First-principles data

Formula, Space group, Functional, Enthalpy of mixing ΔH_mix from the P-4m2 end members SiGeC2 and SnGeC2 [meV atom⁻¹]
ordered Sn0.25Si0.25Ge0.5C, "I2_12_12_1, no. 24", DFT-PBEsol, 3.693